{"compound": "Mn3Pd3Au2", "space_group": "Pmmm", "method": "DFT (r2SCAN)", "volume [Å3/atom]": 15}
{"compound": "HoCuW2O8", "space_group": "P2/c", "method": "DFT (r2SCAN)", "average Ho Bader charge [e]": 2.29, "average Cu Bader charge [e]": 0.95, "average W Bader charge [e]": 3.05, "average O Bader charge [e]": -1.17}
{"compound": "Mg10TiSnO8(BO3)4", "space_group": "C2/m", "method": "r2SCAN shifted to the HSE06 gap", "direct optical absorption onset E_onset at 1 μm⁻¹ [eV]": 5.27, "calculated absorption onset energy minus bandgap [eV]": 0.05, "direct optical absorption onset E_onset at 10 μm⁻¹ [eV]": 5.63, "direct-transition absorption coefficient α(589 nm) [per μm]": 0.00, "ideal solar cell efficiency for a 0.5 μm thick absorber with direct absorption only [%]": 0.0}
{"compound": "La2YMgFe", "space_group": "P4/mmm", "method": "DFT (r2SCAN)", "second-order elastic constant C11 [GPa]": 59.3, "second-order elastic constant C12 [GPa]": 33.9, "second-order elastic constant C13 [GPa]": 29.1, "second-order elastic constant C33 [GPa]": 63.6, "second-order elastic constant C44 [GPa]": 20.3, "second-order elastic constant C66 [GPa]": 23.3}